| Crystal | Symmetry | System | Method | Remark | Energy relative to the ordered P3m1 structure [meV/atom] |
|---|---|---|---|---|---|
| Zn2SeTe | Pmc21 | - | MACE-MPA-0 (machine-learned potential) | - | -9.827 |
| Cd2Zn2Se2TeS | P3, #143 | - | r2SCAN0 | doubtful: it includes the strain energy of another functional's geometry | -20.07 |
| Zr2CN | P-3m1, #164 | - | GGA-PBEsol | doubtful: it includes the strain energy of another functional's geometry | 15.61 |
| W2S3Se | P-6m2, #187 | P-6m2-type order, 15% pairs of dissimilar atoms | GFN1-xTB (tight binding) | - | -5.163 |
| WSSe | P-3m1, #164 | - | GGA-PBE | doubtful: it includes the strain energy of another functional's geometry | 1.733 |
| Mo2Cr2CN3 | P-6m2, #187 | P-6m2-type order, 15% pairs of dissimilar atoms | MACE-MPA-0 (machine-learned potential) | - | -8.747 |
| InGaSb2 | Cm, #8 | Cm-type order, 54% pairs of dissimilar atoms | r2SCAN+D3(BJ) | doubtful: it includes the strain energy of another functional's geometry | -4.512 |
| ZrTiTaN3 | P-3m1, #164 | P-3m1-type order, 0% pairs of dissimilar atoms | GGA-PBE | doubtful: it includes the strain energy of another functional's geometry | 17.44 |
| NbWMoC3 | P-6m2, #187 | P-6m2-type order, 14% pairs of dissimilar atoms | r²SCAN | doubtful: it includes the strain energy of another functional's geometry | 3.447 |
| Ga4TeSe3 | P-3m1, #164 | P-3m1-type order, 0% pairs of dissimilar atoms | PBE+D3(BJ) | - | -0.258 |
| Hf2SSe3 | P-3m1, #164 | P-3m1-type order, 12% pairs of dissimilar atoms | PBE+D3(BJ) | - | -0.182 |
| ZrMoN2 | P-3m1, #164 | P-3m1-type order, 8% pairs of dissimilar atoms | MS2 | doubtful: it includes the strain energy of another functional's geometry | 15.39 |
| HfTiNbN3 | P-3m1, #164 | P-3m1-type order, 0% pairs of dissimilar atoms | PET-OMat-S (machine-learned potential) | - | 12.86 |
| NbSSe | P-6m2, #187 | P-6m2-type order, 5% pairs of dissimilar atoms | PBE+D3(BJ) | - | 4.539 |
| ZrNbN2 | P-3m1, #164 | - | GGA-PBEsol | doubtful | 8.476 |
| TiNbVN3 | P-6m2 | P-6m2 order with 14% unlike pairs | PW91 | doubtful: it includes the strain energy of another functional's geometry | 2.161 |